Pt2CoGe [Fmmm] by DFT-r2SCAN -> ω$_p$ 1.54 eV, root mean square (RMS) electron velocity on the Fermi surface 2.50 ×10⁵ m/s, λ × ρ$_0$ 57.8 ×10⁻¹⁶ Ω m², smallest principal plasma frequency 1.14 eV, largest intraband plasma frequency 1.74 eV, product of bulk resistivity and mean free path (ρ$_{0λ}$) along the optimal axis 46.2 ×10⁻¹⁶ Ω m²
Zr$_2$Ag [Cmcm] by DFT-r2SCAN -> ω$_p$ 3.48 eV, root mean square (RMS) electron velocity on the Fermi surface 3.03 ×10⁵ m/s, λ × ρ$_0$ 13.9 ×10⁻¹⁶ Ω m², smallest principal plasma frequency 3.25 eV, largest intraband plasma frequency 3.70 eV, product of bulk resistivity and mean free path (ρ$_{0λ}$) along the optimal axis 12.3 ×10⁻¹⁶ Ω m²
A15 Fe [Pm-3n] by DFT-r2SCAN -> ω$_p$ 5.57 eV, root mean square (RMS) electron velocity on the Fermi surface 4.16 ×10⁵ m/s, λ × ρ$_0$ 9.02 ×10⁻¹⁶ Ω m², transport spin polarization P$_t$ 56 % [lab value: Fe (Im-3m): plasma energy = 4.1 eV]
ordered La$_2$Mg$_{0.5}$Zn$_{2.5}$ [P4/mmm] by DFT-r2SCAN -> ω$_p$ 3.56 eV, root mean square (RMS) electron velocity on the Fermi surface 3.99 ×10⁵ m/s, λ × ρ$_0$ 17.8 ×10⁻¹⁶ Ω m², smallest principal plasma frequency 2.78 eV, largest intraband plasma frequency 3.89 eV, product of bulk resistivity and mean free path (ρ$_{0λ}$) along the optimal axis 14.9 ×10⁻¹⁶ Ω m²
Y2Cu3Ga5 [Ibam] by DFT-r2SCAN -> ω$_p$ 4.80 eV, root mean square (RMS) electron velocity on the Fermi surface 6.45 ×10⁵ m/s, λ × ρ$_0$ 14.9 ×10⁻¹⁶ Ω m², smallest principal plasma frequency 4.63 eV, largest intraband plasma frequency 4.89 eV, product of bulk resistivity and mean free path (ρ$_{0λ}$) along the optimal axis 14.6 ×10⁻¹⁶ Ω m²
LaPt3Al2 [Cmcm] by DFT-r2SCAN -> ω$_p$ 3.61 eV, root mean square (RMS) electron velocity on the Fermi surface 4.27 ×10⁵ m/s, λ × ρ$_0$ 17.5 ×10⁻¹⁶ Ω m², smallest principal plasma frequency 3.05 eV, largest intraband plasma frequency 3.95 eV, product of bulk resistivity and mean free path (ρ$_{0λ}$) along the optimal axis 15.1 ×10⁻¹⁶ Ω m²
PdCuIn$_4$ [I422] by DFT-r2SCAN -> ω$_p$ 7.41 eV, root mean square (RMS) electron velocity on the Fermi surface 10.3 ×10⁵ m/s, λ × ρ$_0$ 9.88 ×10⁻¹⁶ Ω m², smallest principal plasma frequency 7.13 eV, largest intraband plasma frequency 7.55 eV, product of bulk resistivity and mean free path (ρ$_{0λ}$) along the optimal axis 9.77 ×10⁻¹⁶ Ω m²
CuAu3Al2 [Imma] by DFT-r2SCAN -> ω$_p$ 7.57 eV, root mean square (RMS) electron velocity on the Fermi surface 12.2 ×10⁵ m/s, λ × ρ$_0$ 10.8 ×10⁻¹⁶ Ω m², smallest principal plasma frequency 7.26 eV, largest intraband plasma frequency 7.95 eV, product of bulk resistivity and mean free path (ρ$_{0λ}$) along the optimal axis 9.57 ×10⁻¹⁶ Ω m²
NdSb [P4/mmm] by r2SCAN+rVV10 -> ω$_p$ 3.97 eV, root mean square (RMS) electron velocity on the Fermi surface 7.90 ×10⁵ m/s, λ × ρ$_0$ 26.6 ×10⁻¹⁶ Ω m², smallest principal plasma frequency 2.66 eV, largest intraband plasma frequency 5.76 eV, product of bulk resistivity and mean free path (ρ$_{0λ}$) along the optimal axis 14.2 ×10⁻¹⁶ Ω m²
FeCo$_5$Al$_6$ [Cmmm] by DFT-r2SCAN -> ω$_p$ 3.89 eV, root mean square (RMS) electron velocity on the Fermi surface 6.04 ×10⁵ m/s, λ × ρ$_0$ 21.2 ×10⁻¹⁶ Ω m², smallest principal plasma frequency 3.85 eV, largest intraband plasma frequency 3.92 eV, product of bulk resistivity and mean free path (ρ$_{0λ}$) along the optimal axis 20.4 ×10⁻¹⁶ Ω m²
HfNiCuAl [P6$_3$mc] by DFT-r2SCAN -> ω$_p$ 3.30 eV, root mean square (RMS) electron velocity on the Fermi surface 3.05 ×10⁵ m/s, λ × ρ$_0$ 15.8 ×10⁻¹⁶ Ω m², smallest principal plasma frequency 2.34 eV, largest intraband plasma frequency 3.69 eV, product of bulk resistivity and mean free path (ρ$_{0λ}$) along the optimal axis 13.6 ×10⁻¹⁶ Ω m²
YMg$_5$ [P6/mmm] by DFT-r2SCAN -> ω$_p$ 4.48 eV, root mean square (RMS) electron velocity on the Fermi surface 6.20 ×10⁵ m/s, λ × ρ$_0$ 16.0 ×10⁻¹⁶ Ω m², smallest principal plasma frequency 4.13 eV, largest intraband plasma frequency 5.10 eV, product of bulk resistivity and mean free path (ρ$_{0λ}$) along the optimal axis 12.6 ×10⁻¹⁶ Ω m²
CrNiB [C2/m] by DFT-r2SCAN -> ω$_p$ 2.30 eV, root mean square (RMS) electron velocity on the Fermi surface 2.07 ×10⁵ m/s, λ × ρ$_0$ 20.9 ×10⁻¹⁶ Ω m², smallest principal plasma frequency 1.48 eV, largest intraband plasma frequency 2.66 eV, product of bulk resistivity and mean free path (ρ$_{0λ}$) along the optimal axis 15.7 ×10⁻¹⁶ Ω m²
Ag$_2$Ga$_3$Al$_6$ [R-3m] by DFT-r2SCAN -> ω$_p$ 7.95 eV, root mean square (RMS) electron velocity on the Fermi surface 10.5 ×10⁵ m/s, λ × ρ$_0$ 8.92 ×10⁻¹⁶ Ω m², smallest principal plasma frequency 6.62 eV, largest intraband plasma frequency 8.54 eV, product of bulk resistivity and mean free path (ρ$_{0λ}$) along the optimal axis 7.78 ×10⁻¹⁶ Ω m²
Pt$_6$AlGe [P4/mmm] by DFT-r2SCAN -> ω$_p$ 3.02 eV, root mean square (RMS) electron velocity on the Fermi surface 3.29 ×10⁵ m/s, λ × ρ$_0$ 19.0 ×10⁻¹⁶ Ω m², smallest principal plasma frequency 2.96 eV, largest intraband plasma frequency 3.04 eV, product of bulk resistivity and mean free path (ρ$_{0λ}$) along the optimal axis 18.8 ×10⁻¹⁶ Ω m²
Mg$_2$Cu$_2$Zn [C2/c] by DFT-r2SCAN -> ω$_p$ 6.29 eV, root mean square (RMS) electron velocity on the Fermi surface 9.19 ×10⁵ m/s, λ × ρ$_0$ 12.3 ×10⁻¹⁶ Ω m², smallest principal plasma frequency 5.57 eV, largest intraband plasma frequency 6.81 eV, product of bulk resistivity and mean free path (ρ$_{0λ}$) along the optimal axis 10.8 ×10⁻¹⁶ Ω m²
La$_3$Ni$_2$Rh$_7$ [R-3m] by DFT-r2SCAN -> ω$_p$ 3.02 eV, root mean square (RMS) electron velocity on the Fermi surface 2.82 ×10⁵ m/s, λ × ρ$_0$ 16.5 ×10⁻¹⁶ Ω m², smallest principal plasma frequency 2.48 eV, largest intraband plasma frequency 3.25 eV, product of bulk resistivity and mean free path (ρ$_{0λ}$) along the optimal axis 14.8 ×10⁻¹⁶ Ω m²
Hf$_4$ZnC$_2$P [P-6m2] by DFT-r2SCAN -> ω$_p$ 3.93 eV, root mean square (RMS) electron velocity on the Fermi surface 4.62 ×10⁵ m/s, λ × ρ$_0$ 15.5 ×10⁻¹⁶ Ω m², smallest principal plasma frequency 1.42 eV, largest intraband plasma frequency 4.70 eV, product of bulk resistivity and mean free path (ρ$_{0λ}$) along the optimal axis 10.9 ×10⁻¹⁶ Ω m²
NbMn4Zn [F-43m] by DFT-r2SCAN -> ω$_p$ 2.40 eV, root mean square (RMS) electron velocity on the Fermi surface 2.42 ×10⁵ m/s, λ × ρ$_0$ 21.8 ×10⁻¹⁶ Ω m²
YRhBi [Pnma] by DFT-r2SCAN -> ω$_p$ 3.56 eV, root mean square (RMS) electron velocity on the Fermi surface 4.73 ×10⁵ m/s, λ × ρ$_0$ 19.4 ×10⁻¹⁶ Ω m², smallest principal plasma frequency 3.05 eV, largest intraband plasma frequency 4.13 eV, product of bulk resistivity and mean free path (ρ$_{0λ}$) along the optimal axis 14.3 ×10⁻¹⁶ Ω m²
PtAs2 [Pnnm] by DFT-r2SCAN -> ω$_p$ 2.18 eV, root mean square (RMS) electron velocity on the Fermi surface 6.22 ×10⁵ m/s, λ × ρ$_0$ 66.4 ×10⁻¹⁶ Ω m², smallest principal plasma frequency 2.07 eV, largest intraband plasma frequency 2.33 eV, product of bulk resistivity and mean free path (ρ$_{0λ}$) along the optimal axis 58.1 ×10⁻¹⁶ Ω m²
Y2PtZn3 [Pmm2] by DFT-r2SCAN -> ω$_p$ 4.45 eV, root mean square (RMS) electron velocity on the Fermi surface 5.26 ×10⁵ m/s, λ × ρ$_0$ 13.7 ×10⁻¹⁶ Ω m², smallest principal plasma frequency 4.08 eV, largest intraband plasma frequency 5.00 eV, product of bulk resistivity and mean free path (ρ$_{0λ}$) along the optimal axis 10.9 ×10⁻¹⁶ Ω m²
Y$_2$Ni$_4$AgGe$_3$ [P-4m2] by DFT-r2SCAN -> ω$_p$ 4.27 eV, root mean square (RMS) electron velocity on the Fermi surface 4.25 ×10⁵ m/s, λ × ρ$_0$ 12.1 ×10⁻¹⁶ Ω m², smallest principal plasma frequency 3.76 eV, largest intraband plasma frequency 4.50 eV, product of bulk resistivity and mean free path (ρ$_{0λ}$) along the optimal axis 10.7 ×10⁻¹⁶ Ω m²
La$_2$CuTe$_4$ [P2$_1$] by r2SCAN+rVV10 -> ω$_p$ 3.07 eV, root mean square (RMS) electron velocity on the Fermi surface 12.3 ×10⁵ m/s, λ × ρ$_0$ 63.7 ×10⁻¹⁶ Ω m², smallest principal plasma frequency 0.13 eV, largest intraband plasma frequency 5.32 eV, product of bulk resistivity and mean free path (ρ$_{0λ}$) along the optimal axis 21.3 ×10⁻¹⁶ Ω m²
Sr$_8$Ag$_2$Au [C2/m] by DFT-r2SCAN -> ω$_p$ 2.42 eV, root mean square (RMS) electron velocity on the Fermi surface 3.39 ×10⁵ m/s, λ × ρ$_0$ 30.4 ×10⁻¹⁶ Ω m², smallest principal plasma frequency 2.03 eV, largest intraband plasma frequency 2.81 eV, product of bulk resistivity and mean free path (ρ$_{0λ}$) along the optimal axis 23.3 ×10⁻¹⁶ Ω m²
Y$_2$Ni$_3$Zn [Fmmm] by DFT-r2SCAN -> ω$_p$ 3.55 eV, root mean square (RMS) electron velocity on the Fermi surface 3.36 ×10⁵ m/s, λ × ρ$_0$ 14.8 ×10⁻¹⁶ Ω m², smallest principal plasma frequency 3.48 eV, largest intraband plasma frequency 3.60 eV, product of bulk resistivity and mean free path (ρ$_{0λ}$) along the optimal axis 14.5 ×10⁻¹⁶ Ω m²
Bi$_9$I$_2$ [P2$_1$/m] by r2SCAN+rVV10 -> ω$_p$ 2.15 eV, root mean square (RMS) electron velocity on the Fermi surface 4.96 ×10⁵ m/s, λ × ρ$_0$ 56.2 ×10⁻¹⁶ Ω m², smallest principal plasma frequency 1.41 eV, largest intraband plasma frequency 2.50 eV, product of bulk resistivity and mean free path (ρ$_{0λ}$) along the optimal axis 42.1 ×10⁻¹⁶ Ω m²
Ba$_3$Rh$_4$Cu$_2$ [C2/m] by DFT-r2SCAN -> ω$_p$ 2.28 eV, root mean square (RMS) electron velocity on the Fermi surface 2.80 ×10⁵ m/s, λ × ρ$_0$ 30.3 ×10⁻¹⁶ Ω m², smallest principal plasma frequency 1.09 eV, largest intraband plasma frequency 3.32 eV, product of bulk resistivity and mean free path (ρ$_{0λ}$) along the optimal axis 15.4 ×10⁻¹⁶ Ω m²
Ir$_3$Ga$_2$B [Pmm2] by DFT-r2SCAN -> ω$_p$ 5.34 eV, root mean square (RMS) electron velocity on the Fermi surface 7.71 ×10⁵ m/s, λ × ρ$_0$ 13.7 ×10⁻¹⁶ Ω m², smallest principal plasma frequency 4.60 eV, largest intraband plasma frequency 5.79 eV, product of bulk resistivity and mean free path (ρ$_{0λ}$) along the optimal axis 11.6 ×10⁻¹⁶ Ω m²
AuPbSb [P6$_3$mc] by r2SCAN+rVV10 -> ω$_p$ 3.45 eV, root mean square (RMS) electron velocity on the Fermi surface 7.43 ×10⁵ m/s, λ × ρ$_0$ 32.4 ×10⁻¹⁶ Ω m², smallest principal plasma frequency 3.37 eV, largest intraband plasma frequency 3.49 eV, product of bulk resistivity and mean free path (ρ$_{0λ}$) along the optimal axis 31.4 ×10⁻¹⁶ Ω m²
SrMgSn [P6$_3$mc] by DFT-r2SCAN -> ω$_p$ 0.81 eV, root mean square (RMS) electron velocity on the Fermi surface 3.69 ×10⁵ m/s, λ × ρ$_0$ 290 ×10⁻¹⁶ Ω m², smallest principal plasma frequency 0.80 eV, largest intraband plasma frequency 0.83 eV, product of bulk resistivity and mean free path (ρ$_{0λ}$) along the optimal axis 279 ×10⁻¹⁶ Ω m²
Li$_5$Zn$_2$Al$_2$ [P-3m1] by DFT-r2SCAN -> ω$_p$ 5.99 eV, root mean square (RMS) electron velocity on the Fermi surface 8.82 ×10⁵ m/s, λ × ρ$_0$ 12.8 ×10⁻¹⁶ Ω m², smallest principal plasma frequency 5.22 eV, largest intraband plasma frequency 6.34 eV, product of bulk resistivity and mean free path (ρ$_{0λ}$) along the optimal axis 11.4 ×10⁻¹⁶ Ω m²